{"formula": "alpha-Al2O3", "sg": "R-3c", "case": "Ga on Al's site next to Zn on Al's site, charge 0, spin 1/2, about C1 symmetry, nucleus: O with 3 Al at 1.84 to 1.92 Å and 1 Zn at 2.16 Å, 2.66 Å from the atom with the most spin", "xc": "r²SCAN on HSE06 geometries", "remark": "HSE06, which gave the structure, may spread the hole too far; in a test radical the isotropic part was over 25% off the all-electron value", "isotropic ¹⁷O HFCC [MHz]": -5.54, "¹⁷O anisotropic hfi parameter (A∥ − a)/2 [MHz]": -6.96}
{"formula": "a single Ti adatom on Rh(111) under 1.5% of biaxial compression", "xc": "RPBE", "remark": "not checked against measurements", "Ea for hopping along the fast-diffusion direction [eV]": 0.268}